formula; symmetry; case; experimental value; method; remark; γ_surf [J/m2]
Nb2Co3Sn; P63/mmc; (10-10) surface, 4.3 Å film; -; DFT-HSE06; doubtful: it includes the strain energy of another functional's geometry; 1.40
Ti(10-11) slab; P6/mmm; t_film = 20.5 Å; Ti (P63/mmc): mean surface energy = 1.7 J/m²; SG4; doubtful: it includes the strain energy of another functional's geometry; 2.25
Sc3Pt2Ag3(10-10) slab; P-62m; t_film = 6.3 Å; -; HSEsol; doubtful: it includes the strain energy of another functional's geometry; 1.94
Pd2NiAu; R-3m; (10-10) surface, 4.8 Å film; -; DFT-HSE06; doubtful: it includes the strain energy of another functional's geometry; 1.49
Rb2TiCl4Br2(100) slab; I4/mmm; t_film = 7.1 Å; -; DFT (LDA); doubtful: it includes the strain energy of another functional's geometry; 0.15
Sc2Sb(101) slab; P4/nmm; t_film = 11.0 Å; -; SOGGA; doubtful: it includes the strain energy of another functional's geometry; 1.62
FeNi5(110) slab; P4/mmm; t_film = 6.9 Å; -; DFT (LDA); doubtful: it includes the strain energy of another functional's geometry; 3.14
Sn2Te5(010) slab; C2/m; t_film = 4.3 Å; -; PET-MAD-S 1.6 (machine-learned potential); -; 0.26
Mg2Zn2S3Te(010) slab; Cm; t_film = 10.0 Å; -; DFT-PBEsol; -; 0.39
Cd2ZnSe3(110) slab; Cmc2_1; t_film = 12.3 Å; -; MACE-MPA-0 (machine-learned potential); -; 0.24
WPtAu; P4/nmm; (001) surface, 12.3 Å film; -; EAM (force field); -; 0.90
Ta3Te4; P63/m; (0001) surface, 8.9 Å film; -; DFT-r2SCAN; -; 0.85